Computed values

ordered KInSi$_{0.5}$Ge$_{1.5}$O$_6$ (space group P1)
functional: LDA
remark: doubtful: it includes the strain energy of another functional's geometry
formation energy: -2.23 eV per atom

TaRuAs (space group F-43m)
functional: r2SCAN
mass per unit volume: 11.31 g/cm³
nearest-neighbor distance averaged over all atoms: 2.572 Å
cell parameter a: 5.940 Å
⟨d$_{NN}$⟩ (Ta site, 4-fold coordination): 2.572 Å